DFT results

With scalar-relativistic r²SCAN, we obtain for the C–Hf pair (neutral atoms, isolated) (lowest-lying state found, central collision (b = 0), energy in the centre-of-mass frame) (remark: not checked against measurements; lacks spin-orbit coupling, which matters here) a distance of closest approach (at 1 eV) of 1.375 Å, a distance of closest approach (at 3 eV) of 1.327 Å, a distance of closest approach (at 10 eV) of 1.210 Å, a distance of closest approach (at 30 eV) of 1.045 Å and a distance of closest approach (at 100 eV) of 0.832 Å.

Calculations on the Co–Os pair (neutral atoms, isolated) (lowest-lying state found, central collision (b = 0), energy in the centre-of-mass frame) with scalar-relativistic ωB97M-V (remark: not checked against measurements) yield a distance of closest approach (at 300 eV) of 0.853 Å, a distance of closest approach (at 1000 eV) of 0.646 Å and a distance of closest approach (at 3000 eV) of 0.4711 Å.

With scalar-relativistic r²SCAN, we obtain for a pair of neutral Cr atoms in vacuum (lowest-lying state found, central collision (b = 0), energy in the centre-of-mass frame) (remark: not checked against measurements) a distance of closest approach (at 1000 eV) of 0.507 Å and a distance of closest approach (at 3000 eV) of 0.3416 Å.

Calculations on the I–Ta pair (neutral atoms, isolated) (lowest-lying state found, central collision (b = 0), energy in the centre-of-mass frame) with scalar-relativistic MP2 (remark: not checked against measurements) yield a distance of closest approach (at 300 eV) of 1.000 Å and a distance of closest approach (at 1000 eV) of 0.746 Å.

With scalar-relativistic CCSD(T), we obtain for an isolated pair of neutral Nb and Ir atoms (lowest electronic state found, head-on collision, by centre-of-mass energy) (remark: not checked against measurements) a distance of closest approach (at 300 eV) of 0.948 Å, a distance of closest approach (at 1000 eV) of 0.719 Å and a distance of closest approach (at 3000 eV) of 0.527 Å.

With scalar-relativistic Hartree-Fock, we obtain for the I–Bi pair (neutral atoms, isolated) (lowest-lying state found, central collision (b = 0), energy in the centre-of-mass frame) (remark: not checked against measurements) a distance of closest approach (at 300 eV) of 1.068 Å, a distance of closest approach (at 1000 eV) of 0.798 Å and a distance of closest approach (at 3000 eV) of 0.582 Å.

Calculations on the Kr–Sn pair (neutral atoms, isolated) (lowest-lying state found, central collision (b = 0), energy in the centre-of-mass frame) with scalar-relativistic Hartree-Fock (remark: not checked against measurements) yield a distance of closest approach (at 1 eV) of 2.569 Å, a distance of closest approach (at 3 eV) of 2.223 Å, a distance of closest approach (at 10 eV) of 1.860 Å, a distance of closest approach (at 30 eV) of 1.542 Å, a distance of closest approach (at 100 eV) of 1.202 Å and a distance of closest approach (at 300 eV) of 0.932 Å.

Calculations on the Ti–Rb pair (neutral atoms, isolated) (lowest-lying state found, central collision (b = 0), energy in the centre-of-mass frame) with scalar-relativistic CCSD(T) (remark: not checked against measurements; less sure, as one determinant describes the pair poorly) yield a distance of closest approach (at 1 eV) of 2.398 Å and a distance of closest approach (at 3 eV) of 2.034 Å.

With scalar-relativistic MP2, we obtain for the Mn–Rb pair (neutral atoms, isolated) (lowest-lying state found, central collision (b = 0), energy in the centre-of-mass frame) (remark: not checked against measurements; less sure, as one determinant describes the pair poorly) a distance of closest approach (at 3 eV) of 2.155 Å and a distance of closest approach (at 10 eV) of 1.616 Å.

Calculations on the Te–I pair (neutral atoms, isolated) (lowest-lying state found, central collision (b = 0), energy in the centre-of-mass frame) with scalar-relativistic Hartree-Fock (remark: not checked against measurements) yield a distance of closest approach (at 1 eV) of 2.250 Å, a distance of closest approach (at 3 eV) of 2.131 Å, a distance of closest approach (at 10 eV) of 1.901 Å, a distance of closest approach (at 30 eV) of 1.635 Å, a distance of closest approach (at 100 eV) of 1.306 Å and a distance of closest approach (at 300 eV) of 1.025 Å.

With scalar-relativistic ωB97M-V, we obtain for an isolated pair of neutral Li and S atoms (lowest electronic state found, head-on collision, by centre-of-mass energy) (remark: not checked against measurements) a distance of closest approach (at 1000 eV) of 0.2217 Å and a distance of closest approach (at 3000 eV) of 0.1157 Å.

Calculations on the Sb–Ta pair (neutral atoms, isolated) (lowest-lying state found, central collision (b = 0), energy in the centre-of-mass frame) with scalar-relativistic ωB97M-V (remark: not checked against measurements; lacks spin-orbit coupling, which matters here) yield a distance of closest approach (at 1 eV) of 2.027 Å, a distance of closest approach (at 3 eV) of 1.943 Å, a distance of closest approach (at 10 eV) of 1.776 Å, a distance of closest approach (at 30 eV) of 1.544 Å and a distance of closest approach (at 100 eV) of 1.251 Å.

With scalar-relativistic LDA, we obtain for the Ca–Au pair (neutral atoms, isolated) (lowest-lying state found, central collision (b = 0), energy in the centre-of-mass frame) (remark: not checked against measurements) a distance of closest approach (at 1000 eV) of 0.631 Å and a distance of closest approach (at 3000 eV) of 0.4466 Å.

With scalar-relativistic Hartree-Fock, we obtain for an isolated pair of neutral Se and Ag atoms (lowest electronic state found, head-on collision, by centre-of-mass energy) (remark: not checked against measurements) a distance of closest approach (at 1000 eV) of 0.647 Å and a distance of closest approach (at 3000 eV) of 0.4637 Å.

Calculations on the Ca–Te pair (neutral atoms, isolated) (lowest-lying state found, central collision (b = 0), energy in the centre-of-mass frame) with scalar-relativistic r²SCAN (remark: not checked against measurements) yield a distance of closest approach (at 1000 eV) of 0.606 Å and a distance of closest approach (at 3000 eV) of 0.4147 Å.

Calculations on the B–Sn pair (neutral atoms, isolated) (lowest-lying state found, central collision (b = 0), energy in the centre-of-mass frame) with scalar-relativistic ωB97M-V (remark: not checked against measurements) yield a distance of closest approach (at 1000 eV) of 0.399 Å and a distance of closest approach (at 3000 eV) of 0.2527 Å.

With scalar-relativistic ωB97M-V, we obtain for an isolated pair of neutral Ga and Rh atoms (lowest electronic state found, head-on collision, by centre-of-mass energy) (remark: not checked against measurements) a distance of closest approach (at 1000 eV) of 0.617 Å and a distance of closest approach (at 3000 eV) of 0.4467 Å.

With scalar-relativistic MP2, we obtain for the O–Na pair (neutral atoms, isolated) (lowest-lying state found, central collision (b = 0), energy in the centre-of-mass frame) (remark: not checked against measurements) a distance of closest approach (at 1 eV) of 1.419 Å, a distance of closest approach (at 3 eV) of 1.337 Å, a distance of closest approach (at 30 eV) of 0.907 Å, a distance of closest approach (at 100 eV) of 0.648 Å, a distance of closest approach (at 300 eV) of 0.4651 Å and a distance of closest approach (at 1000 eV) of 0.2927 Å.

With scalar-relativistic CCSD(T), we obtain for a pair of neutral Ti atoms in vacuum (lowest-lying state found, central collision (b = 0), energy in the centre-of-mass frame) (remark: not checked against measurements; less sure, as one determinant describes the pair poorly) a distance of closest approach (at 1 eV) of 1.596 Å and a distance of closest approach (at 3 eV) of 1.510 Å.

Calculations on the Be–Cd pair (neutral atoms, isolated) (lowest-lying state found, central collision (b = 0), energy in the centre-of-mass frame) with scalar-relativistic r²SCAN (remark: not checked against measurements) yield a distance of closest approach (at 1000 eV) of 0.3631 Å and a distance of closest approach (at 3000 eV) of 0.2257 Å.

With scalar-relativistic LDA, we obtain for the O–Tc pair (neutral atoms, isolated) (lowest-lying state found, central collision (b = 0), energy in the centre-of-mass frame) (remark: not checked against measurements) a distance of closest approach (at 1000 eV) of 0.4386 Å and a distance of closest approach (at 3000 eV) of 0.2868 Å.

Calculations on the Li–Tl pair (neutral atoms, isolated) (lowest-lying state found, central collision (b = 0), energy in the centre-of-mass frame) with scalar-relativistic PBE0 (remark: not checked against measurements) yield a distance of closest approach (at 300 eV) of 0.560 Å, a distance of closest approach (at 1000 eV) of 0.3641 Å and a distance of closest approach (at 3000 eV) of 0.2269 Å.

Calculations on the Mg–As pair (neutral atoms, isolated) (lowest-lying state found, central collision (b = 0), energy in the centre-of-mass frame) with scalar-relativistic PBE0 (remark: not checked against measurements) yield a distance of closest approach (at 1000 eV) of 0.4614 Å and a distance of closest approach (at 3000 eV) of 0.3053 Å.

Calculations on the Ba–Lu pair (neutral atoms, isolated) (lowest-lying state found, central collision (b = 0), energy in the centre-of-mass frame) with scalar-relativistic Hartree-Fock (remark: not checked against measurements) yield a distance of closest approach (at 1 eV) of 2.648 Å, a distance of closest approach (at 3 eV) of 2.373 Å, a distance of closest approach (at 10 eV) of 1.985 Å, a distance of closest approach (at 30 eV) of 1.642 Å, a distance of closest approach (at 100 eV) of 1.291 Å and a distance of closest approach (at 300 eV) of 1.010 Å.